Simulation summary

We ran PBEsol on the (010) surface of CoFe4 (Fmmm, #69) (4.0-Å-thick slab) and found that its magnetic moment is 2.4 μB/atom.

We ran MACE-MPA-0 (machine-learned potential) on a neutral molybdenum-on-niobium antisite (next to 6 Se) in MoNbSSe3 (Pmm2, #25) (relative to the pure elements, supercell of 24 atoms) (remark: doubtful: it includes the strain energy of another functional's geometry) and found that its formation energy is 0.5 eV.

When a neutral tellurium-on-arsenic antisite in CrAsTe (P213, #198) (24 atoms per supercell) is calculated with PBEsol, the theoretical HOMO-LUMO energy gap ΔE_HL is 0.000 eV.

When carbon-site sulfur in cubic zirconium carbide (1/16 substitution) is calculated with AM05, the density of states within about 0.4 eV of the Fermi energy is 0.204 states/eV per atom.

We ran LDA on bismuth-site arsenic in Bi2Sn2Au3 (C2/m, #12) (with 25% arsenic) and found that its density of states within about 0.4 eV of the Fermi energy is 0.424 states/eV per atom.

When NiCoZr4 (I422, #97) is calculated with r2SCAN, the density of states within about 0.4 eV of the Fermi energy is 1.133 states/eV per atom.

In the lab, undoped Li2O (Fm-3m) shows a band gap of 8.0 eV (single crystal). We ran SCAN on S substituting for O in Li2O (P42/mnm) (1 in 8) and found that its theoretical largest gap near E_F is 3.407 eV and its theoretical HOMO-LUMO energy gap ΔE_HL is 3.407 eV.

We ran HSE06 on niobium-site tungsten in NbTaN (P-3m1, #164) (1/8 substitution) and found that its density of states within about 0.4 eV of the Fermi energy is 0.345 states/eV per atom.

We ran PBEsol on a neutral niobium-on-zirconium antisite in MoNbZr (Imma, #74) (relative to the pure elements, supercell of 36 atoms) and found that its formation energy is 0.4 eV.

We ran LAK on niobium-site zirconium in NbBiBa2O6 (I4/m, #87) (1/4 substitution) (remark: doubtful: it includes the strain energy of another functional's geometry) and found that its substitution energy E_sub is 0.0 eV.

We ran HSE06 on PbSn4In3Co4 (Amm2, #38) and found that its density of states within about 0.4 eV of the Fermi energy is 0.390 states/eV per atom.

We ran vdW-DF2 on CdCuCsSe2 (Cmme, #67) (remark: doubtful) and found that its direction-averaged hole mass m_h (harmonic mean) is 1.033 m_e.